DFT (PBEsol) gives a (101)-cut slab of Ta<sub>3</sub>WMn<sub>2</sub> (approximately 12 Å thick, {310} in cubic notation, with iron replacing the outermost manganese) an average nearest-neighbor distance of 2.586 Å, a thickness excluding van der Waals radii of 10.44 Å and a d<sub>NN</sub> between a substituted site and the rest of the film of 2.478 Å.
r2SCAN meta-GGA gives a (010)-oriented surface of orthorhombic V<sub>5</sub>Cu (space group #65) (film thickness 6.0 Å) an average nearest-neighbor distance of 2.485 Å, a film thickness measured between the outermost atomic centers of 4.065 Å and a minimum atomic pair distance r<sub>min</sub> of 2.436 Å.
r2SCAN meta-GGA gives a (100)-oriented surface of tetragonal Ca<sub>2</sub>Pd<sub>2</sub>Bi (space group #127) (film thickness 11.6 Å) an average nearest-neighbor distance of 2.871 Å, a film thickness measured between the outermost atomic centers of 10.23 Å and a minimum atomic pair distance r<sub>min</sub> of 2.758 Å.
r2SCAN+rVV10 predicts that a freestanding sheet of trigonal FePd<sub>2</sub>O<sub>6</sub> (space group #162) (3-layer) has an average nearest-neighbor distance of 1.962 Å, a thickness excluding van der Waals radii of 10.24 Å and a mean interlayer distance of 4.160 Å.
HSE06 hybrid DFT predicts that a (11-20)-oriented surface of rhombohedral KBS<sub>2</sub> (space group #167) (film thickness 7.8 Å) has an average nearest-neighbor distance of 2.113 Å, a film thickness measured between the outermost atomic centers of 6.884 Å and a minimum atomic pair distance r<sub>min</sub> of 1.758 Å.
r2SCAN meta-GGA predicts that a (101)-oriented surface of tetragonal Sr<sub>4</sub>Mg<sub>5</sub>La (space group #123) (film thickness 12.0 Å) has an average nearest-neighbor distance of 3.531 Å, a film thickness measured between the outermost atomic centers of 11.56 Å and a minimum atomic pair distance r<sub>min</sub> of 3.392 Å.
DFT (PBEsol) predicts that the (001) surface of MnCo2 (space group Cmcm) (7.8 Å film) (remark: doubtful) has an average nearest-neighbor distance of 2.373 Å, a film thickness measured between the outermost atomic centers of 5.838 Å and a minimum atomic pair distance r<sub>min</sub> of 2.349 Å.
r2SCAN meta-GGA gives a (100)-oriented surface of orthorhombic Cu<sub>5</sub>Ge (space group #65) (film thickness 5.5 Å) an average nearest-neighbor distance of 2.494 Å, a film thickness measured between the outermost atomic centers of 3.928 Å and a minimum atomic pair distance r<sub>min</sub> of 2.477 Å.
r2SCAN meta-GGA gives a (110)-oriented surface of monoclinic Ni<sub>3</sub>Te<sub>2</sub>Se<sub>4</sub> (space group #12) (film thickness 14.4 Å) an average nearest-neighbor distance of 2.388 Å, a film thickness measured between the outermost atomic centers of 13.82 Å and a minimum atomic pair distance r<sub>min</sub> of 2.246 Å.
r2SCAN meta-GGA gives a (010)-oriented surface of orthorhombic Ta<sub>5</sub>Ru (space group #65) (film thickness 13.7 Å) an average nearest-neighbor distance of 2.745 Å, a film thickness measured between the outermost atomic centers of 11.42 Å and a minimum atomic pair distance r<sub>min</sub> of 2.668 Å.
r2SCAN meta-GGA predicts that the (100) surface of Ca3PdZn8 (space group C2/m) (4.4 Å film) has an average nearest-neighbor distance of 2.682 Å, a film thickness measured between the outermost atomic centers of 2.988 Å and a minimum atomic pair distance r<sub>min</sub> of 2.517 Å.
r2SCAN meta-GGA predicts that a (010)-oriented surface of triclinic Pd<sub>13</sub>Si<sub>2</sub> (space group #2) (film thickness 12.0 Å) has an average nearest-neighbor distance of 2.441 Å, a film thickness measured between the outermost atomic centers of 10.67 Å and a minimum atomic pair distance r<sub>min</sub> of 2.262 Å.